α-cristobalite SiO2(101) with 4.9 single silanols per nm², band of the O-H stretch of hydrogen-bonded OH bonded to Si (one mode per cell) at the reacting site before the step O-Hf(C5H5)2Cl* + H2O → O-Hf(C5H5)2(OH)* + HCl (earlier: HfCp2Cl2 binds at O-H and loses Cl as HCl), 1.6 nm² cell by r2SCAN+rVV10 (remark: such values missed their lab check in r2SCAN+rVV10) → harmonic normal-mode frequency 3558 cm⁻¹, vibrational wavenumber in the harmonic approximation with hydrogen exchanged for deuterium 2592 cm⁻¹
aminated monoclinic HfO2(001), with 3.8 bridging NH2 and 3.8 bridging OH per nm², band of the Mo-Cl stretch of Cl bonded to Mo (mixed with the skeletal bend at Hf bonded to N and six O; one mode per cell) at the reacting site after the step N-H* + MoO2Cl2 → N-MoO2Cl* + HCl, 1.1 nm² cell by r2SCAN+rVV10 (remark: such values missed their lab check in r2SCAN+rVV10; the product may have lower forms; less sure, as it couples to atoms that were held) → harmonic normal-mode frequency 327 cm⁻¹, vibrational wavenumber in the harmonic approximation with hydrogen exchanged for deuterium 324 cm⁻¹
OH/H-terminated Si(100)-(2×1) (one of each per dimer, all OH on the same side of the dimer row), band of the symmetric Si-C stretch of CH3 bonded to Si (mixed with the symmetric Si-O stretch of O bonded to two Si; one mode per cell) at the reacting site after the step O-H* + SiMe3(NMe2) → O-SiMe3* + HNMe2, computational cell 1.2 nm² in area by PBEsol (remark: the product may have lower forms) → harmonic normal-mode frequency 638 cm⁻¹
(0001) face of beta-Si3N4 carrying 6.0 NH2 sites and 6.0 NH sites per nm², band of the N-H stretch of hydrogen-bonded NH2 bonded to Hf and Si (the higher in wavenumber of 2 such; one mode per cell) at the reacting site after the step N-HfCl3* + NH3 → N-HfCl2(NH2)* + HCl (earlier: HfCl4 binds at N-H and loses Cl as HCl), computational cell 1.5 nm² in area by rev-vdW-DF2 (remark: such values missed their lab check in r2SCAN+rVV10; the product may have lower forms) → harmonic normal-mode frequency 3247 cm⁻¹